With r2SCAN+rVV10, we obtain for the band of the bend of OH bonded to Si (one mode per cell) at the reacting site after the step O-H* + Hf(OEt)4 → O-Hf(OEt)3* + EtOH on OH-terminated α-cristobalite SiO2(101) with 4.9 single Si-OH groups per nm² (1.6 nm² cell) (remark: the product may have lower forms) a share of the named motion in the band of 57 %.